Q: What does ωB97M-V//r²SCAN+rVV10 give for the reaction Al(OCH3)3* → Al vacancy + Al(OCH3)3(g) at a top Al atom (originally bonded to 3 O and 3 F) on fluorinated α-Al2O3(0001), with 15.3 F per nm² (1.37 nm² cell) (remark: not checked against measurements; a state may be metastable)?
A: The desorption energy of the volatile etch product is 5.49 eV.

Q: What does RPBE//r²SCAN+rVV10 give for the reaction AlCl2* + F* → Al vacancy + AlFCl2(g) at a top Al atom (originally bonded to 5 F) on alpha-AlF<sub>3</sub>(11-20) (1.39 nm² slab cell) (remark: not checked against measurements; a state may be metastable)?
A: The desorption energy of the volatile etch product is 1.28 eV.

Q: What does r²SCAN+rVV10 give for the reaction Hf(hfac)4* → Hf vacancy + Hf(hfac)4(g) at a top Hf atom (originally bonded to 5 F and 1 O) on amorphous-phase HfO<sub>2</sub>, θ(F) = 6.7 nm⁻² (1.19 nm² slab cell) (remark: not checked against measurements; a state may be metastable; crowded by its periodic images; one patch of a glass that a learned potential made; the surface is metastable, as it has a lower form)?
A: The desorption energy of the volatile etch product is 3.32 eV.

Q: What does RPBE//r²SCAN+rVV10 give for the reaction Ga(hfac)2* + F* → GaF(hfac)2(g) at the added Ga atom (originally bonded to 6 F) on GaF<sub>3</sub> (01-12) with one GaF<sub>3</sub> unit added (2.01 nm² slab cell) (remark: not checked against measurements)?
A: The desorption energy of the volatile etch product is 0.35 eV.

Q: What does RPBE//r²SCAN+rVV10 give for the reaction Sc(CH3)2* + F* → Sc vacancy + ScF(CH3)2(g) at a top Sc atom (originally bonded to 6 F) on ScF<sub>3</sub>(100) surface at a six-coordinate site (1.62 nm² slab cell) (remark: not checked against measurements; includes a rearrangement of the surface; the vacancy's form may be peculiar to r2SCAN+rVV10)?
A: The desorption energy of the volatile etch product is 3.45 eV.

Q: What does ωB97M-V//r²SCAN+rVV10 give for the reaction Zr(hfac)3* + F* → Zr vacancy + ZrF(hfac)3(g) at a top Zr atom (originally bonded to 6 F) on (100) surface of β-ZrF<sub>4</sub> (1.54 nm² slab cell) (remark: not checked against measurements; a state may be metastable; crowded by its periodic images)?
A: The desorption energy of the volatile etch product is 3.32 eV.

Q: What does ωB97M-V//r²SCAN+rVV10 give for the reaction Ga(OH)* + 2 F* → Ga vacancy + GaF2(OH)(g) at a top Ga atom (originally bonded to 3 F and 2 O) on fluorinated (010)-oriented beta-phase Ga<sub>2</sub>O<sub>3</sub>, fluorine areal density 11.6×10¹⁴ cm⁻² (1.37 nm² slab cell) (remark: not checked against measurements; the surface is metastable, as it has a lower form)?
A: The desorption energy of the volatile etch product is 5.17 eV.

Task: estimate the r²SCAN+rVV10 result for the reaction Zr(acac)* + 3 F* → Zr vacancy + ZrF3(acac)(g) at a top Zr atom (originally bonded to 6 F) on (100) surface of β-ZrF<sub>4</sub> (1.54 nm² slab cell) (remark: not checked against measurements).
Answer: desorption energy of the volatile etch product 4.32 eV

Task: estimate the rev-vdW-DF2//r²SCAN+rVV10 result for the reaction Li* + F* → Li vacancy + LiF(g) at a top Li atom (originally bonded to 5 F) on (100) LiF (1.18 nm² slab cell) (remark: not checked against measurements).
Answer: desorption energy of the volatile etch product 3.79 eV

Q: What does ωB97M-V//r²SCAN+rVV10 give for the reaction Zn(OiPr)2* + 2 H* (on O) → Zn vacancy holding 2 H + Zn(OiPr)2(g) at a top Zn atom (originally bonded to 3 O) on bare (10-10) face of hexagonal wurtzite ZnO (1.34 nm² slab cell) (remark: not checked against measurements)?
A: The desorption energy of the volatile etch product is 4.03 eV.

Task: estimate the rev-vdW-DF2//r²SCAN+rVV10 result for the reaction ZrBr4* → Zr vacancy + ZrBr4(g) at a top Zr atom (originally bonded to already come out onto the surface, 6.4 Å from its site, and has 6 F) on fluorinated monoclinic ZrO2(-111), with 18.0 F per nm² (in a rebuilt form of the surface, 1.33 nm² cell) (remark: not checked against measurements; a state may be metastable; includes a rearrangement of the surface; the surface has many rebuilt forms, and lower ones may exist; the surface is metastable, as it has a lower form).
Answer: desorption energy of the volatile etch product 1.65 eV

Task: estimate the rev-vdW-DF2//r²SCAN+rVV10 result for the reaction Mg(NMe2)* + F* → Mg vacancy + MgF(NMe2)(g) at a top Mg atom (originally bonded to 5 F) on (110) MgF<sub>2</sub> (1.58 nm² slab cell) (remark: not checked against measurements).
Answer: desorption energy of the volatile etch product 4.39 eV

Q: What does ωB97M-V//r²SCAN+rVV10 give for the reaction Hf(acnac)2* + 2 F* → Hf vacancy + HfF2(acnac)2(g) (acnac = 4-iminopent-2-en-2-olate) at a top Hf atom (originally bonded to 6 F) on (100) HfF<sub>4</sub> (1.52 nm² slab cell) (remark: not checked against measurements; a state may be metastable)?
A: The desorption energy of the volatile etch product is 4.22 eV.

Q: What does RPBE//r²SCAN+rVV10 give for the reaction In(Me2amd)3* + 3 H* (on O) → In vacancy holding 3 H + In(Me2amd)3(g) (Me2amd = N,N'-dimethylacetamidinate) at a top In atom (originally bonded to 5 O) on bare bixbyite In2O3(111) (1.78 nm² cell) (remark: not checked against measurements; a state may be metastable)?
A: The desorption energy of the volatile etch product is -0.96 eV.

Q: What does r²SCAN+rVV10 give for the reaction InH* + 2 F* → In vacancy + InHF2(g) at a top In atom (originally bonded to 6 F) on (01-12) InF<sub>3</sub> (1.17 nm² slab cell) (remark: not checked against measurements; a state may be metastable)?
A: The desorption energy of the volatile etch product is 3.82 eV.

Task: estimate the RPBE//r²SCAN+rVV10 result for the reaction Mg(CH3)2* → Mg vacancy + Mg(CH3)2(g) at a top Mg atom (originally bonded to 5 Cl) on (10-14) MgCl<sub>2</sub> (1.56 nm² slab cell) (remark: not checked against measurements).
Answer: desorption energy of the volatile etch product 0.86 eV

Task: estimate the HSE06-D3(BJ)//r²SCAN+rVV10 result for the reaction LaBr* + 2 F* → La vacancy + LaF2Br(g) at a top La atom (originally bonded to 9 F) on (0001) LaF<sub>3</sub> (1.33 nm² slab cell) (remark: not checked against measurements).
Answer: desorption energy of the volatile etch product 6.14 eV

Task: estimate the RPBE//r²SCAN+rVV10 result for the reaction Zn* + 2 F* → ZnF2(g) at the added Zn atom (originally bonded to 5 F) on ZnF<sub>2</sub> (110) with one ZnF<sub>2</sub> unit added (1.65 nm² slab cell) (remark: not checked against measurements).
Answer: desorption energy of the volatile etch product 0.72 eV

Task: estimate the rev-vdW-DF2//r²SCAN+rVV10 result for the reaction Sn(PMe3)2* + 4 F* → Sn vacancy + SnF4(PMe3)2(g) at a top Sn atom (originally bonded to 6 F) on SnF4(001) (1.65 nm² cell) (remark: not checked against measurements; a state may be metastable).
Answer: desorption energy of the volatile etch product 3.27 eV

Task: estimate the rev-vdW-DF2//r²SCAN+rVV10 result for the reaction YI* + 2 F* → Y vacancy + YF2I(g) at a top Y atom (originally bonded to 8 F) on (010) YF<sub>3</sub> (1.66 nm² slab cell) (remark: not checked against measurements).
Answer: desorption energy of the volatile etch product 5.46 eV